Calculated properties

r²SCAN predicts that the point defect S_O in m-HfO2 (4e site, 3 Hf + 1 O neighbors, mean distance 2.19 Å) has a nearest-neighbour S–O distance, charge state +6 of 1.51 Å, a Δr(S) from the lattice site, q = +6 of 1.34 Å, a nearest-neighbour S–O distance, charge state +4 of 1.65 Å, a Δr(S) from the lattice site, q = +4 of 1.93 Å, a nearest-neighbour S–O distance, charge state +2 of 1.73 Å and a Δr(S) from the lattice site, q = +2 of 1.34 Å.